dehydrated amorphous SiO2 with 1.4 free OH groups per nm² and strained, exposed Si atoms, reaction Ge2H6 → Ge2H5* + H* (with the H going to the surface's O, opening one of the surface's Si-O bonds), 1.45 nm² cell, gas at 10 Pa by transition-state theory on r²SCAN+rVV10 (remark: this method missed its lab check on sticking probabilities; one patch of a glass that a learned potential made; the slab has a lower form) => log10 of the site-normalised net rate (s⁻¹) at 150 °C, parallel reactions not considered -9.1, log10 of the site-normalised net rate (s⁻¹) at 250 °C, parallel reactions not considered -7.2, log10 of the site-normalised net rate (s⁻¹) at 350 °C, parallel reactions not considered -5.9, log10 of the site-normalised net rate (s⁻¹) at 450 °C, parallel reactions not considered -5.0
SiH2(NHtBu)2 adsorbed on Si0.5Ge0.5(100)-(2×1), with one H on each dimer atom, coverage 0.41 per nm², intact by r²SCAN+rVV10 (remark: one random arrangement of the alloy) => shortest nonbonded H···H distance between adsorbate and surface 2.11 Å
amorphous Ga-Zn oxide (Ga:Zn = 5:1), O atom (bonded to 3 Ga; 2.66 Å from the defect) at an O vacancy holding two H (charge 0; as two H on metals; the missing O was bonded to 2 Ga and 2 Zn; nearest metals Zn at 1.8 Å, Ga at 2.0 Å, Ga at 2.1 Å, Zn at 2.3 Å and Ga at 3.3 Å) by r2SCAN (remark: not checked against measurements; a learned potential made the glass; with the core hole its sign may differ) => initial-state O 1s core-level binding energy shift relative to the O average in the defect-free film 0.50 eV, change in the atom's initial-state O 1s binding energy on introducing the defect 0.02 eV
LiNbO3 (No. 161), LiNbO3-type structure, in compression along [2-1-10], other stresses relaxed by r2SCAN => E_strain at 0.8% compressive strain 0.4 meV/atom, E_strain at 2% compressive strain 2.5 meV/atom, E_strain at 4% compressive strain 10.1 meV/atom, E_strain at 6% compressive strain 22.8 meV/atom, E_strain at 8% compressive strain 40.6 meV/atom, E_strain at 10% compressive strain 63.2 meV/atom